Computed values

[PBEsol ΔSCF on r2SCAN+rVV10 geometries] bare Ir(111), surface Ir atom (bonded to 9 Ir, and to Hf of the adsorbate; level with the adsorbate-free surface's top heavy atom; one of 3 alike) beside reacted HfI4 (split into HfI3 (on Ir) and I (on Ir)), coverage 0.98 per nm² (remark: its lab check passed, but had no case like this; other products may be lower): Ir 4f7/2 core-level binding energy relative to E_F (calibrated against one experimental peak) = 60.34 eV, E_B(Ir 4f7/2) − E_B(substrate Ir 4f7/2) = -0.47 eV